compound	space group	theory	total (electronic + ionic) dielectric constant
NaScZr₂N₄	R3̄m	DFT (r2SCAN)	33.8
KOCN	Ima2	DFT (r2SCAN)	5.1